We ran PBEsol on r2SCAN geometries on Ni(Zr) in ZrN in #225 (remark: not checked against measurements) and found that its solution energy of Ni relative to bulk Ni and bulk Zr is 4.12 eV.
When cleavage of fluorine from surface-bound SiF3N(CH3)2, with SiF2N(CH3)2 and F both staying adsorbed, on NbSi2(10-12) terminated by silicon is calculated with optB88-vdW//rev-vdW-DF2 (remark: the same calculation in rev-vdW-DF2 missed its lab check; the saddle has no imaginary mode on a rigid slab; the surface itself rearranges; DFT didn't follow the whole path), the forward activation barrier from the adsorbed reactant is 0.53 eV and the energy of the activated complex relative to the reactant in the gas phase is -0.12 eV.
We ran PBEsol + a Boltzmann size-effect model on ScGe in Cmcm (averaged over orientations, single crystal with fully diffuse surfaces) (remark: not checked against measurements; its bulk resistivity comes from a calculation that missed its lab check) and found that its resistivity at 295 K for a film thickness of 5 nm is 63.6 μΩ·cm, its resistivity at 295 K for a film thickness of 10 nm is 47.8 μΩ·cm, its resistivity at 295 K for a film thickness of 20 nm is 39.6 μΩ·cm and its resistivity at 295 K for a film thickness of 50 nm is 34.9 μΩ·cm.
When the band of the bend of OH bonded to Si (mixed with the Si-O stretch of OH bonded to Si; motion of the slab's own bonds; the higher in wavenumber of 2 such; one mode per cell) on dried amorphous SiO2 with strained, exposed Si sites and 1.4 free OH/nm² (simulation cell of 1.5 nm²) is calculated with r2SCAN+rVV10 (remark: not checked against measurements; one small patch, and a learned potential made the glass), the infrared intensity per cell for polarization perpendicular to the surface is 89 km/mol.
When a-Al2O3/a-InGaZnO4 interface with a nearby oxygen vacancy (distance to interface 1 = 2.4 Å, in a-InGaZnO4, nearest neighbors 2 × Ga, 1 × Zn) is calculated with DFT-HSE06 (remark: one site in one model), the spin-only total magnetic moment of the supercell, charge state +2 is 0.00 μ_B and the d_min(Zn-Ga) across the vacancy, q = +2 is 3.31 Å.
When the reaction O-H* + EtI → O-C2H5* + HI (EtI = iodoethane) on non-crystalline HfO2 with 6.7 surface OH groups per square nanometer (supercell area of 1.19 nm²) is calculated with optB88-vdW//r2SCAN+rVV10 (remark: r2SCAN+rVV10 missed its lab check on barriers; one patch of a glass that a learned potential made; the saddle may be that of another motion), the reaction barrier from the adsorbed state is 1.08 eV, the transition-state level, with the zero of energy at the separated reactants is 0.18 eV and the highest energy barrier from a minimum lying on the path itself is 1.05 eV.
When V3Ga2N in #213 (at the r2SCAN equilibrium geometry) is calculated with LAK + Boltzmann transport with a constant mean free path (remark: the same calculation in r2SCAN missed its lab check; a lower, magnetic state may exist; the mean Hall coefficient's sign depends on the scattering that is assumed), the ordinary Hall coefficient for ωcτ ≪ 1 at 295 K (RH < 0 for electrons) is -0.271 ×10⁻¹⁰ m³/C.
We ran ωB97M-V//ωB97X-D3(BJ) on gaseous ZrCp2Cl⁻ (anion of: chlorobis(cyclopentadienyl)zirconium) (remark: a ground state's spin is unsure) and found that its spin multiplicity of the ground state is 1.
We ran r2SCAN-D4//ωB97X-D3(BJ) on gaseous W(CO)5(N2) (name: pentacarbonyl(dinitrogen)tungsten) (remark: not checked against measurements) and found that its vertical IP is 8.49 eV, its IE_ad is 8.49 eV, its electron affinity at the fixed neutral geometry is 0.80 eV, its adiabatic EA (anion relaxes to weakly associated fragments) is 1.32 eV and its vertical detachment energy (VDE) of the anion as a loosely bound fragment complex is 2.50 eV.
We ran r2SCAN on HSE06 geometries on the P(Si)–N(i) center in 4H-SiC (4H polytype, charge +1, spin 1/2, on the quasi-cubic site of Si, about C1 symmetry, nucleus: C with 1 P at 1.79 Å and 3 Si at 1.88 to 1.95 Å, 2.7 Å from the atom with the most spin) and found that its net unpaired spin inside the atomic Voronoi polyhedron is 0.030 electrons.
We ran RPBE//r2SCAN+rVV10 on the reaction HF(g) → HF(surface, split or whole) on hydroxylated MgO(111), with 13.1 bridging OH per nm², after adsorbing 4.4 HF per nm² (0.92 nm² cell) (remark: not checked against measurements; a rebuilt layer, which a real surface needn't reach) and found that its mean energy of reaction for building up this coverage from zero is -1.28 eV and its average ΔE of reaction over the coverage range from 2.2 per nm² to the present coverage is -1.28 eV.
When N(i) in cubic BAs in #216 (q = +1) is calculated with DFT-PBEsol (remark: from a small supercell, whose images affect the defect strongly; rough, as an atom is too loosely held to be harmonic; rough, as its distortion may be an artifact of one k-point), the smallest eigenvalue of the on-site force-constant matrix of N is 2.3 eV/Å², the on-site force constant of N along the intermediate principal axis is 22.6 eV/Å² and the largest eigenvalue of the on-site force-constant matrix of N is 45.3 eV/Å².
When the gas-phase dissociative electron attachment e⁻ + In(SiMe3)Cl2 → In(SiMe3)Cl + Cl⁻ is calculated with r2SCAN-D4//ωB97X-D3(BJ) (remark: not checked against measurements), the thermodynamic energy threshold E_thr at 0 K is 0.34 eV.
We ran ωB97M-V/SMD//B3LYP-D4 on the aqueous cleavage of the Si-O bond of Si(OH)3-OSn(OH)3 (a cluster model of a silicate of Sn) by H3PO4 (3 further explicit waters, etchant at 1 mol/L, associative path) (remark: this method missed its lab check; includes the metal's uptake of water; the metal may hold too few waters; forms with a further bridge, which can be much lower, were left out) and found that its free energy ΔG of the fourth reaction intermediate referenced to infinitely separated reactants (adduct, 25 °C) is 7.3 kJ/mol and its product-complex free energy at 25 °C, referenced to the free reactants is -34.8 kJ/mol.
When the gas-phase dissociation GeH2Ph⁺ → GeH2⁺ (as loosely held pieces) + Ph is calculated with ωB97M-V//ωB97X-D3(BJ) (remark: not checked against measurements), the energy change on dissociation at 0 K is 4.55 eV.
We ran DFT-HSE06 on F(i) in zinc blende SiGe in #216 (ordered alloy, total magnetic moment 0 μB for q = +1 and 1 μB for q = 0) (remark: the same atoms are lower as another defect; one charge is never the lowest (negative U)) and found that its ε(+/0) − Ev is 0.84 eV and its Ec − ε(+/0) is 0.26 eV.
We ran r2SCAN+rVV10//rev-vdW-DF2 on MoOF* dissociation to MoF* + O* at the (111) surface of molybdenum (remark: the same calculation in rev-vdW-DF2 missed its lab check) and found that its forward activation barrier from the adsorbed reactant is 0.88 eV.
When W(i) in hexagonal GaN (overall spin moment 2 μB when the defect charge is +2, 1 μB when it is +1, metastable arrangement when it is +1) is calculated with DFT-r2SCAN (remark: such energies were too low in their lab check), the Franck-Condon photoionization energy for electron release from charge +1 is 0.65 eV and the vertical emission energy for radiative capture of a hole by the defect in charge state +1 is 1.72 eV.
When the reaction MoF6 → MoF5* + F* (with one of the surface's OH pulled off it and onto the Mo, so that the unit has no bond to the surface) on amorphous MoO3, OH coverage 4.1 nm⁻² (native MoOx model) (1.46 nm² supercell, gas pressure 10 Pa) is calculated with transition-state theory on HSE06-D3(BJ)//r2SCAN+rVV10 (remark: r2SCAN+rVV10 missed its lab check on sticking probabilities; from a constrained structure, not a true saddle; one patch of a glass that a learned potential made; with estimated vibrations), the Arrhenius activation energy at 250 °C, relative to the adsorbed state is 0.31 eV, the log10 of the rate constant from the adsorbed state in s⁻¹ at 250 °C is 11.0 and the base-10 logarithm of the per-site forward rate in s⁻¹ at 250 °C, assuming no reverse reaction is -2.9.
We ran DFT-PBEsol on SrTiO3 (perovskite, 8 f.u. cell, 4 Ca in place of Sr) (one quasi-random cell, (001) film clamped to the lattice of SrRuO3, space group Pm, pseudocubic axes a ≤ b) (remark: the same calculation in r2SCAN+rVV10 missed its lab check; the perovskite cell's tilts and polarity may come from its cation order; for one orientation of the dopants; the cell is polar, so this may be a frozen ferroelectric's response; r2SCAN+rVV10 missed a lab check of how strain shifts anatase's soft mode; omits the quantum motion that keeps real SrTiO3 non-polar) and found that its frequency of the soft mode polarized along a is 179 cm⁻¹, its polar soft-mode frequency ωSM along b is 66 cm⁻¹, its frequency of the c-polarised soft phonon is 100 cm⁻¹, its soft-mode fraction of the ionic dielectric constant along a is 0.13, its soft-mode fraction of the ionic dielectric constant along b is 0.53 and its soft-mode share of the c-axis lattice permittivity is 0.32.
We ran DFT-PBEsol on RuAl in #221 (pulled along [111] under a steady isostatic pressure of 8 GPa, otherwise free to deform, stress and strain zeroed after pressurization) (remark: not checked against measurements; in r2SCAN an instability sets in before the peak) and found that its tensile σ_ideal (first true-stress peak) is 28.2 GPa and its engineering strain at the peak of the tensile stress–strain curve is 17.5 %.
We ran rev-vdW-DF2 on the formation of Mo(NH2)I* and HI* from Mo(NH2)I2* and H* on the (001) facet of β-Mo2N terminated by both molybdenum and nitrogen (remark: this method puts whole depositions too far uphill; the program warned about an electronic state) and found that its energy of reaction with all species adsorbed separately is 1.87 eV.
We ran rev-vdW-DF2 on an adlayer of CHC on the Si termination of TaSi2(10-12) (A = 1.53 nm²) (remark: not checked against measurements) and found that its mean energy of formation per adsorbate from CH4(g) and H2(g) at 0.7 per nm² is 2.13 eV, its mean energy of formation per adsorbate from CH4(g) and H2(g) at 2.6 per nm² is 2.27 eV, its mean energy of formation per adsorbate from CH4(g) and H2(g) at 3.9 per nm² is 2.28 eV and its mean energy of formation per adsorbate from CH4(g) and H2(g) at 4.6 per nm² is 2.45 eV.
We ran RPBE//r2SCAN+rVV10 on the etch step (*NH)2(*O)Si(OH) + HF(g) → (*NH)(*O)SiF(OH) + *NH2 (HF breaking the Si-N back bond, with a neighbouring group of the surface as the proton's relay) on amorphous Si2N2O with 1.7 × 10¹⁴ NH2/cm², 3.4 × 10¹⁴ OH/cm² and 3.4 × 10¹⁴ NH/cm² (cleavage of the 1.70 Å bond of the Si initially coordinated by O at 1.62 and 1.66 Å and N at 1.70 and 1.73 Å, cell area 1.18 nm²) (remark: not checked against measurements; its edge-sharing tetrahedra may be unusually reactive; one patch of a glass that a learned potential made; one site of one small amorphous model; the surface is metastable, as it has a lower form) and found that its product energy minus the sum of the isolated reactant energies is 0.92 eV.
We ran RPBE ΔSCF on r2SCAN+rVV10 geometries on an N atom (bonded to 3 Ir of the surface) of adsorbed atomic N on adsorbate-free Ir(111) (adsorbed at a surface density of 0.98 × 10¹⁴ per cm²) (remark: not checked against measurements) and found that its nitrogen 1s core-electron binding energy shift (ΔCEBE) from N bonded to 3 H in gaseous NH3, after addition of the work function of the surface without adsorbate is -2.60 eV.
We ran scalar-relativistic r2SCAN on an isolated pair of neutral Mg and Xe atoms (lowest electronic state found, the interaction energy over the bare nuclei's repulsion) (remark: not checked against measurements) and found that its ratio of the interatomic potential to the unscreened nuclear Coulomb repulsion at 0.2 Å is 0.242, its ratio of the interatomic potential to the unscreened nuclear Coulomb repulsion at 0.25 Å is 0.187, its ratio of the interatomic potential to the unscreened nuclear Coulomb repulsion at 0.3 Å is 0.149, its ratio of the interatomic potential to the unscreened nuclear Coulomb repulsion at 0.35 Å is 0.121, its ratio of the interatomic potential to the unscreened nuclear Coulomb repulsion at 0.4 Å is 0.0980 and its ratio of the interatomic potential to the unscreened nuclear Coulomb repulsion at 0.45 Å is 0.0799.
We ran optB88-vdW//rev-vdW-DF2 on Ru(acac)3/Ru(0001) (acac: acetylacetonate) (remark: the same calculation in rev-vdW-DF2 missed its lab check on binding energies; an adsorbed state has a lower form, perhaps behind a barrier) and found that its ΔG of adsorption at 200 °C and a pressure of 10 Pa, harmonic adsorbate model is -1.32 eV, its ΔG of adsorption at 300 °C and a pressure of 10 Pa, harmonic adsorbate model is -0.93 eV and its ΔG of adsorption at 400 °C and a pressure of 10 Pa, harmonic adsorbate model is -0.54 eV.
When Cl(Si) in Si-I (charge +2, spin 1/2, about C2v symmetry, nucleus: Si with 3 Si at 2.33 to 2.35 Å and 1 Cl at 2.47 Å, 4.42 Å from the atom with the most spin, mean of 2 alike) is calculated with DD-PBE0 on HSE06 geometries, the net unpaired spin inside the atomic Voronoi polyhedron is 0.078 electrons.
We ran HSE06 (relaxed in HSE06) on the O-site N dopant in amorphous InGaZnO (In/Ga/Zn = 3/2/1) (at an O site with original bond lengths of 1.85 and 1.88 Å (Ga–O) and 2.20 Å (In–O), EF at the CBM, relative to ½N2 and ½O2) (remark: a learned potential made the glass; not checked against measurements, and a related check on crystals missed; one site in one model) and found that its ΔEf (charge +1) is 5.41 eV, its ΔEf (charge 0) is 4.54 eV and its ΔEf (charge -1) is 4.09 eV.
When Se_W at the unstable stacking fault along the 1/2[11-1] slip path on (112) in W in #229 is calculated with PBEsol on r2SCAN geometries (remark: not checked against measurements), the segregation energy at the site closest to the fault plane (negative = bound) is -1.536 eV.
We ran DFT-r2SCAN on a Zn atom (bonded to 4 O; 3.22 Å from the defect) at interstitial H (charge -1; as H on metal; nearest metals In at 1.8 Å, Zn at 1.8 Å, In at 3.0 Å, Zn at 3.1 Å and Zn at 3.2 Å) in amorphous mixed oxide of indium, gallium and zinc in the atomic proportions 2:1:2 (remark: such values missed their lab check; a learned potential made the glass; usually not the lowest form at this charge; the sign means little, as η is near 1) and found that its ⁶⁷Zn NMR quadrupolar coupling parameter C_Q is 21.8 MHz and its asymmetry parameter η of the electric field gradient tensor is 0.94.
When interstitial hydrogen near the interface between amorphous HfO2 and the underlying amorphous Al2O3 (4.5 Å inside a-HfO2 from interface 2, coordinated by 1 O (q = +1) or 2 Hf (q = -1)) is calculated with DFT-r2SCAN (remark: one site in one model; a metastable level in HSE06; the H stays a proton, with its electrons on the stack's own atoms; the same calculation in HSE06 missed its lab check), the Et − Ev (+1/0), a-HfO2 is 3.95 eV.